Computed values

| Formula | Case | Functional | Remark | Result |
|---|---|---|---|---|
| α-cristobalite SiO$_{2}$(101) surface with 4.9 single silanols/nm² | etch step (*O)3SnF + H2O(g) → (*O)2SnF(OH)···*OH (H2O adding across the Sn-O back bond; Sn in place of the reacting Si atom), in-plane cell area of 1.63 nm² | HSE06-D3(BJ)//r2SCAN+rVV10 with a ωB97M-V cluster correction | not checked against measurements | E$_{ads}$ of the reactant (negative if bound) -0.93 eV; energy of reaction (infinitely separated reactants to product) -0.61 eV |
| hydrogen-passivated silicon (001) 2×1 surface having SB steps with rebonded edge atoms | reaction Si3H8(g) + H* → SiH3* + Si2H6(g) (exchange with a surface group; the molecule's Si atom gives one of its own H atoms to the leaving group, and takes the surface's) at a surface Si atom that is rebonded to a step, surface supercell of 4.73 nm² | HSE06-D3(BJ)//r2SCAN+rVV10 | not checked against measurements | reactant adsorption energy (negative if bound) -0.66 eV; ΔE$_{rxn}$ from the separated reactants to the separated products -0.31 eV; energy change from separated reactants to products still adsorbed on the surface -0.78 eV; energy of desorption of the gaseous product 0.46 eV |